compound	symmetry	system	method	remark	result
amorphous In-Ga-O with In:Ga = 3:1	-	In atom (neighbours O at 2.08, 2.11, 2.16, 2.17 and 2.30 Å; nearest metal In at 3.33 Å; 2.34 Å from the defect) at an O vacancy (charge +1; the missing O was bonded to 3 In; nearest metals In at 2.1 Å, In at 2.3 Å, In at 2.4 Å, In at 2.8 Å and Ga at 3.7 Å)	DFT (r2SCAN)	a learned potential made the glass; it may ionize in a larger cell; this form is never the stable one in HSE06	s-projected atomic spin population (PAW sphere) 0.021 electrons; on-site p spin magnetisation within the PAW radius 0.017 electrons; on-site d spin population (PAW sphere) 0.006 electrons
gas-phase dissociative ionization e⁻ + AlH2(NMe3) → AlH2⁺ + NMe3 + 2 e⁻	-	-	ωB97M-V//ωB97X-D3(BJ)	not checked against measurements	thermodynamic threshold (T = 0 K) 8.10 eV
gas-phase dissociative ionization e⁻ + TiCp(NMe2)3 → TiCp(NMe2)2 + NMe2⁺ + 2 e⁻	-	-	r2SCAN-D4//ωB97X-D3(BJ)	not checked against measurements; a ground state's spin is unsure; the ion is taken intact, though it has a lower isomer	thermodynamic threshold (T = 0 K) 11.37 eV
amorphous SiO2 with 4.1 OH per nm²	-	reaction O-[C4H12NSi]* + Ru(EtCp)2 → O-Ru(EtCp)* + [C4H12NSi]EtCp (Ru(EtCp)2 = bis(ethylcyclopentadienyl)ruthenium) at a full inhibitor layer of bis(dimethylamino)dimethylsilane (bound by SiMe2(NMe2)2 + H* → SiC4H12N* + C2H7N; 2.1 per nm²), 1.45 nm² cell	HSE06-D3(BJ)//r2SCAN+rVV10	not checked against measurements; from a constrained structure, not a true saddle; one patch of a glass that a learned potential made; the slab has a lower form	energy of the transition state with respect to the separated reactants 3.63 eV; barrier height measured from the adsorbed state 4.48 eV
third intermediate in the aqueous cleavage of the Si-N bond of Si(NH2)(OH)2-NHSiH3 (a cluster model of silicon nitride) by HF	-	3 further explicit waters, etchant at 1 mol/L, associative path; at this point: adduct	B3LYP-D4/C-PCM	-	r(Si–N_leaving) 2.041 Å; new Si–F bond length 1.650 Å; angle of the new bond relative to the bond to the leaving group 85 deg
amorphous Al2O3 with 7.2 OH per nm²	-	diethyl disulfide adsorbed, 1.11 nm² cell	transition-state theory on rev-vdW-DF2//r2SCAN+rVV10	not checked against measurements; one patch of a glass that a learned potential made; the slab has a lower form	k$_{B}$ T² d ln k$_{des}$/dT for molecular desorption at 250 °C 0.90 eV; log10 of the molecular desorption rate constant in s⁻¹ at 150 °C 6.5; log10 of the molecular desorption rate constant in s⁻¹ at 250 °C 8.6; log10 of the molecular desorption rate constant in s⁻¹ at 350 °C 10.0; log10 of the molecular desorption rate constant in s⁻¹ at 450 °C 11.0
MoCp2 adsorbed on Mo/Si-terminated tetragonal MoSi2(110)	-	-	rev-vdW-DF2	-	longest C-H bond length in the adsorbate 1.17 Å
reactant complex of the gas-phase protolysis MoH2Cp2 + HCOOH → MoH2(HCOO)Cp + CpH	-	calculated as a singlet	ωB97X-D3(BJ)	-	S − ΣS(free reactants) at 298 K, 1 bar -151.0 J/(mol K); total Hirshfeld charge of the reactant 1 fragment 0.08 e
a parallel bilayer of MoSe2 midway between AbA BcB and AbA CaC stacking	-	at +1% biaxial strain, sites lettered from the bottom, anions in capitals	rev-vdW-DF2	not checked against measurements; sensitive to the choice of valence shells	energy relative to AbA BcB stacking 18.21 meV per unit cell; perpendicular distance between facing atomic planes of neighbouring layers 3.257 Å
am-In$_{2}$O$_{3}$	-	O atom (bonded to 4 In; 3.52 Å from the defect) at interstitial H (charge +1; as a hydroxyl; nearest metals In at 2.6 Å, In at 2.6 Å, In at 2.9 Å, In at 3.0 Å and In at 3.2 Å)	HSE06 on r2SCAN geometries	such values missed their lab check; a learned potential made the glass	¹⁷O quadrupole coupling C_Q (eQV_zz/h) 3.14 MHz
amorphous InGaZnO$_{4}$ cooled from the melt at 270 K/ps	-	O atom (bonded to 2 In and 1 Ga; to 3 In and 1 Ga without the defect; 2.84 Å from the defect) at an O vacancy holding one H (charge +1; as H on metal; the missing O was bonded to 2 In and 2 Zn; nearest metals Zn at 1.7 Å, Zn at 2.0 Å, In at 2.1 Å, In at 3.0 Å and In at 3.5 Å)	HSE06 on r2SCAN geometries	such values missed their lab check; a learned potential made the glass	¹⁷O quadrupole coupling C_Q (eQV_zz/h) 4.66 MHz
gas-phase reaction NH2Cl → NH2 + Cl	-	-	PBE0-D3(BJ)	not checked against measurements	reaction enthalpy for bond cleavage at 298 K 254.2 kJ/mol; entropy change of the reaction at 298 K and 1 bar 119 J/(mol K)
an interstitial O2 molecule in amorphous In-Ga-Zn oxide (In:Ga:Zn = 1:3:2)	-	at a site beside a void where it rests at charge 0 as a triplet O2 molecule, with O bonded to no metal, and O bonded to no metal	HISS	a learned potential made the glass; not checked against measurements, and a related check on crystals missed; one site in one model	correlation energy U -0.18 eV
Al/Ir-terminated IrAl(110): AlH$_{2}$(N(CH$_{3}$)$_{2}$)* -> AlH(N(CH$_{3}$)$_{2}$)* + H*	-	-	harmonic transition-state theory on r2SCAN+rVV10//rev-vdW-DF2	the same calculation in rev-vdW-DF2 missed its lab check on barriers; a bond is so stretched that an adsorbate may be little more than its pieces	log10 of the forward rate constant in s⁻¹ at 200 °C 12.2; log10 of the forward rate constant in s⁻¹ at 300 °C 12.4; log10 of the forward rate constant in s⁻¹ at 400 °C 12.6; log10(k$_{rev}$/s⁻¹) at 300 °C, per site at unit coverages 10.1
amorphous In-Ga-Zn oxide (In:Ga:Zn = 1:1:2)	-	Ga atom (bonded to 4 O; 3.40 Å from the defect) at an O vacancy (charge +2; the missing O was bonded to 1 In and 3 Zn; nearest metals In at 2.1 Å, Zn at 2.3 Å, Zn at 2.5 Å, Zn at 2.8 Å and Ga at 3.4 Å)	DFT (r2SCAN)	not checked against measurements; a learned potential made the glass; without the cell's charged background, about 0.2 eV higher per unit of positive charge; with the core hole its sign may differ	initial-state Ga 1s core-level binding energy shift relative to the Ga average in the defect-free film -0.19 eV; defect-induced initial-state shift in the Ga 1s binding energy of the same atom 0.01 eV
Hf5NiSn3	P63/mcm	r2SCAN structure	r2SCAN with spin–orbit coupling + Boltzmann transport with a constant mean free path	the same calculation in r2SCAN missed its lab check; a component's sign depends on the scattering that is assumed; so anisotropic that a polycrystal's value can lie far from the mean	low-field ordinary Hall constant at 295 K for a field applied along the a direction (positive if hole-like) -1.54 ×10⁻¹⁰ m³/C; R$_{H}$ (ordinary, B → 0, B ∥ c, T = 295 K, negative if electron-like) -3.85 ×10⁻¹⁰ m³/C; direction-averaged ordinary low-field Hall coefficient R$_{H}$ at 295 K (negative for electrons) -2.31 ×10⁻¹⁰ m³/C